With HSE06 at r2SCAN's lattice, we obtain for a vacancy–S defect pair (V_O–S_O) in ZnO (zinc monoxide) (charge 0, Cs symmetry, local vibrational mode: the highest of 3, in a phonon gap) (remark: its lab check passed, but had no case like this) an ω_harm of 361 cm-1. Calculations on a gain peak (mostly the symmetric C-H stretch of CH3 bonded to Si) in the infrared difference spectrum (after less before, reacting groups only, field normal to the surface, 20 cm-1 line width) of the step SiMe3Cl → SiMe3* + Cl* on clean (0001) face of α-phase Al2O3 (1.4 nm² surface cell) with r2SCAN+rVV10 (remark: such values missed their lab check in r2SCAN+rVV10; other bonds also changed, which the equation doesn't show; the product may have lower forms) yield a harmonic vibrational wavenumber ν̃ of 3022 cm-1. With r2SCAN+rVV10, we obtain for the band of the antisymmetric C-H stretch of CH3 bonded to Si (6 modes per cell) at the reacting site before the step O-SiMe3* + AlMe2(OiPr) → O-AlMe(OiPr)* + SiMe4 (earlier: SiMe3(NMe2) binds at O-H and loses NMe2 as HNMe2) on low-cristobalite SiO2(101) (single-silanol coverage: 4.9 nm⁻²) (1.6 nm² surface cell) (remark: such values missed their lab check in r2SCAN+rVV10) an intensity-weighted band center in the harmonic approximation of 3094 cm-1, a Morse-estimated fundamental ν01 of 2968 cm-1 and a vibrational wavenumber in the harmonic approximation with hydrogen exchanged for deuterium of 2288 cm-1. Calculations on a N dopant on an O site in ferroelectric orthorhombic hafnium(IV) oxide (charge +2, at a 3-fold site of O, C1 symmetry, local vibrational mode: the only one, mainly a stretch of O-N) with PBEsol at r2SCAN's lattice (remark: its lab check passed, but had no case like this) yield an ω_harm of 970 cm-1. Calculations on an Y–B defect pair (Y_Al–B_Al) in AlN (aluminium nitride) (charge +1, Cs symmetry, local vibrational mode: the highest of 2, mainly a stretch of N-B) with PBEsol at r2SCAN's lattice yield an ω_harm of 1091 cm-1. With PBEsol, we obtain for the band of the symmetric B-H stretch of BH2 bonded to B and N (2 modes per cell) at the reacting site after the step N-H* + B2H6 → N-B2H5* + H2 on β-Si3N4(0001) (NH2: 6.0 nm⁻², NH: 6.0 nm⁻²) (1.5 nm² surface cell) (remark: such values missed their lab check in r2SCAN+rVV10; the product may have lower forms) an intensity-weighted band center in the harmonic approximation of 2456 cm-1. With rev-vdW-DF2, we obtain for the band of the umbrella of CH3 bonded to O (one mode per cell) at the reacting site before the step OMe* + H* → MeOH (earlier: MeOH dissociates at a bond to H) on bare Mo(110) (1.1 nm² cell) (remark: such values missed their lab check in r2SCAN+rVV10) a harmonic vibrational wavenumber ν̃ of 1401 cm-1. Calculations on the band of the W-F stretch of F bonded to W (the 2nd highest in wavenumber of 3 such; one mode per cell) at the reacting site before the step O-WF5* + H2O → O-WF4(OH)* + HF (earlier: WF6 binds at O-H and loses F as HF) on amorphous InGaZnO4 surface model (OH coverage = 6.9 nm⁻²) (1.2 nm² surface cell) with r2SCAN+rVV10 (remark: such values missed their lab check in r2SCAN+rVV10; one small patch, and a learned potential made the glass) yield a harmonic vibrational wavenumber ν̃ of 622 cm-1 and a vibrational wavenumber in the harmonic approximation with hydrogen exchanged for deuterium of 620 cm-1.